First-principles data

the reaction PH* → H* + P* on Al/Ni-terminated NiAl(110) by rev-vdW-DF2 => P-H distance in the transition state (breaking bond) 1.90 Å, magnitude of the transition state's imaginary frequency (rigid slab) 416 cm-1, net Bader charge on the adsorbate in the transition state -0.97 e, zero-point correction to the forward barrier -0.09 eV
PH(a) → H(a) + P(a) dissociation step on the Ir(111) facet by rev-vdW-DF2 (remark: the saddle is mainly another motion than the bond's breaking) => P-H distance in the transition state (breaking bond) 1.46 Å, magnitude of the transition state's imaginary frequency (rigid slab) 580 cm-1, net Bader charge on the adsorbate in the transition state 0.18 e, zero-point correction to the forward barrier -0.05 eV
the reaction PH3* → PH2* + H* on Ni-terminated δ-Ni2Si(100) (axes b < a < c) by rev-vdW-DF2 => P-H distance in the transition state (breaking bond) 2.25 Å, magnitude of the transition state's imaginary frequency (rigid slab) 262 cm-1, net Bader charge on the adsorbate in the transition state -0.05 e, zero-point correction to the forward barrier -0.09 eV
bond-breaking step that turns adsorbed PH3 into adsorbed PH2 plus hydrogen adatom on Co/Si-terminated CoSi(100) by rev-vdW-DF2 (remark: the saddle is mainly another motion than the bond's breaking) => P-H distance in the transition state (breaking bond) 1.61 Å, magnitude of the transition state's imaginary frequency (rigid slab) 64 cm-1, net Bader charge on the adsorbate in the transition state -0.08 e, zero-point correction to the forward barrier -0.07 eV
the reaction PH3* → PH2* + H* on Ru/Si-terminated CsCl-type RuSi(110) by rev-vdW-DF2 (remark: the saddle is mainly another motion than the bond's breaking) => P-H distance in the transition state (breaking bond) 1.48 Å, magnitude of the transition state's imaginary frequency (rigid slab) 68 cm-1, net Bader charge on the adsorbate in the transition state 0.10 e, zero-point correction to the forward barrier -0.03 eV